Computed values

Within LDA, Dy-doped rocksalt AlN with 16.7% of the cation sites substituted (stress-free, one quasi-random Al40Dy8N48 cell) (remark: not checked against measurements) is found to have a lattice constant a of 4.204 Å. Pca21-phase ZrO2 with yttrium on 6.25% of its cation sites, 1.56% of its O sites vacant to compensate and a further 1.56% vacant without compensation (stress-free, one quasi-random Zr30Y2O62 cell) was studied in PBEsol (remark: not checked against measurements), where its lattice constant a equals 5.260 Å, its lattice constant b equals 5.063 Å and its lattice constant c equals 5.093 Å. a rutile cell of 8 TiO2 formula units in which tin replaces 1 of the titanium atoms ((101) film clamped to the lattice of IrO2, space group P-1, the ideal rutile cell's axes) was studied in LDA (remark: not checked against measurements; for one orientation of the dopants), where its lattice constant a equals 4.612 Å, its lattice constant b equals 4.440 Å, its lattice constant c equals 2.965 Å, its volume per formula unit equals 30.35 Å³ and its largest deviation of a cell angle from 90° equals 1.0 degrees. Within LDA, anatase-phase SnO2 (stress-free, space group I41/amd, the ideal anatase cell's axes a ≤ b) (remark: this method missed its lab check) is found to have a lattice constant a of 3.973 Å, a lattice constant b of 3.973 Å, a lattice constant c of 10.185 Å and a volume per formula unit of 40.20 Å³. Within r²SCAN, tetragonal Pd5ZnP (space group #123) is found to have a lattice constant a of 3.8918 Å and a lattice constant c of 6.8036 Å. polar orthorhombic (Pca21) ZrO2 with Gd on 6.25% of the cation sites and compensating vacancies on 1.56% of the O sites ((001) film at +1% biaxial strain, one quasi-random Zr30Gd2O63 cell) was studied in r²SCAN (remark: not checked against measurements), where its lattice constant a equals 5.345 Å, its lattice constant b equals 5.150 Å and its lattice constant c equals 5.108 Å. Within r²SCAN, hexagonal NiPdSi (space group #189) is found to have a lattice constant a of 6.075 Å and a lattice constant c of 3.501 Å. perovskite SrTiO3 with 3 Ba for Sr in 4 formula units (lowest arrangement found, (001) film clamped to the lattice of SrMoO3, space group Pm, pseudocubic axes a ≤ b) was studied in LDA (remark: not checked against measurements; for one orientation of the dopants), where its lattice constant a equals 3.919 Å, its lattice constant b equals 3.919 Å, its lattice constant c equals 3.930 Å, its volume per formula unit equals 60.37 Å³, its mean bond angle at the anions that join octahedra equals 175.0 degrees and its largest deviation of a cell angle from 90° equals 0.1 degrees. polar orthorhombic (Pca21) Hf0.5Zr0.5O2 with Yb on 12.5% of the cation sites and compensating vacancies on 3.12% of the O sites (stress-free, one quasi-random Hf14Zr14Yb4O62 cell) was studied in LDA (remark: not checked against measurements), where its lattice constant a equals 5.187 Å, its lattice constant b equals 5.028 Å and its lattice constant c equals 5.067 Å. h-BN-like AlN with 33.3% Gd substitution on the cation sublattice, layers constrained to be planar (clamped to the wurtzite phase's (0001) plane at -1% biaxial strain, one quasi-random Al32Gd16N48 cell) was studied in PBEsol (remark: not checked against measurements), where its lattice constant a equals 3.321 Å and its lattice constant c equals 5.153 Å. anatase TiO2 with 1 Be for Ti and 2 Sb for Ti in 8 formula units (lowest arrangement found, stress-free, space group P1, the ideal anatase cell's axes a ≤ b) was studied in LDA (remark: not checked against measurements), where its lattice constant a equals 3.781 Å, its lattice constant b equals 3.781 Å, its lattice constant c equals 9.632 Å, its volume per formula unit equals 34.42 Å³ and its largest deviation of a cell angle from 90° equals 0.8 degrees. cubic LaRhSi (space group #198) was studied in r²SCAN, where its lattice constant a equals 6.393 Å. anatase-type TiO2 with Ti-site co-doping by 1 Dy and 1 Ta per 8 formula units (lowest arrangement found, stress-free, space group Cm, the ideal anatase cell's axes a ≤ b) was studied in LDA (remark: not checked against measurements), where its lattice constant a equals 3.755 Å, its lattice constant b equals 3.800 Å, its lattice constant c equals 10.037 Å, its volume per formula unit equals 35.80 Å³ and its largest deviation of a cell angle from 90° equals 0.7 degrees. Within r2SCAN+rVV10, ZnO (wurtzite, [V_O] = 6.25% of O sites, uncompensated) (stress-free, Zn48O45 cell) (remark: not checked against measurements) is found to have a lattice constant a of 3.194 Å and a lattice constant c of 5.135 Å. cubic Y3PbC (space group #221) was studied in r²SCAN, where its lattice constant a equals 4.908 Å. Within PBEsol, gallium-doped ZrO2 in the polar Pca2_1 phase, Ga on 6.25% of cation sites with compensating V_O on 1.56% of O sites ((001) film at -2% biaxial strain, one quasi-random Zr30Ga2O63 cell) (remark: not checked against measurements) is found to have a lattice constant a of 5.142 Å, a lattice constant b of 4.940 Å and a lattice constant c of 5.134 Å. wurtzite-structure AlN with 25% of its cation sites occupied by Nd (stress-free, one quasi-random Al36Nd12N48 cell) was studied in r2SCAN+rVV10 (remark: not checked against measurements), where its lattice constant a equals 3.300 Å and its lattice constant c equals 5.236 Å. lutetium-doped ZrO2 in the polar Pca2_1 phase, Lu on 12.5% of cation sites with compensating V_O on 3.12% of O sites (stress-free, one quasi-random Zr28Lu4O62 cell) was studied in HSE06 (remark: not checked against measurements; the polar phase is strongly distorted), where its lattice constant a equals 5.256 Å, its lattice constant b equals 5.096 Å and its lattice constant c equals 5.124 Å. h-BN-like Al0.67Sc0.33N with 8.33% B substitution on the cation sublattice, layers constrained to be planar (clamped to the wurtzite phase's (0001) plane at -2% biaxial strain, one quasi-random Al28Sc16B4N48 cell) was studied in r²SCAN (remark: not checked against measurements), where its lattice constant a equals 3.182 Å and its lattice constant c equals 4.799 Å. wz-GaN:Zn,Zr with 16.7% Zn and 16.7% Zr as percentages of all cation sites ((0001) film at -2% biaxial strain, one quasi-random Ga32Zn8Zr8N48 cell) was studied in LDA (remark: not checked against measurements), where its lattice constant a equals 3.173 Å and its lattice constant c equals 5.259 Å. wurtzite AlN with Li on 16.7% of the cation sites and P on 16.7% of the cation sites (stress-free, one quasi-random Al32Li8P8N48 cell) was studied in LDA (remark: not checked against measurements), where its lattice constant a equals 3.074 Å and its lattice constant c equals 4.879 Å. Within r2SCAN+rVV10, rutile TiO2 with 1 Al_Ti and 1 H_i per 8-f.u. cell (lowest arrangement found, (110) film clamped to the lattice of RuO2, space group P1, the ideal rutile cell's axes a ≤ b) (remark: not checked against measurements) is found to have a lattice constant a of 4.444 Å, a lattice constant b of 4.530 Å, a lattice constant c of 3.106 Å, a volume per formula unit of 31.26 Å³ and a largest deviation of a cell angle from 90° of 1.3 degrees. wurtzite-structure Al0.83Sc0.17N with 2.08% of its cation sites occupied by Lu (stress-free, one quasi-random Al39Sc8LuN48 cell) was studied in HSE06 (remark: not checked against measurements), where its lattice constant a equals 3.192 Å and its lattice constant c equals 5.015 Å. La/Cl co-substituted polar orthorhombic ZrO2, La at 3.12% of the cation sublattice and Cl at 1.56% of the anion sublattice (stress-free, one quasi-random Zr31LaO63Cl cell) was studied in r²SCAN (remark: not checked against measurements), where its lattice constant a equals 5.321 Å, its lattice constant b equals 5.110 Å and its lattice constant c equals 5.129 Å.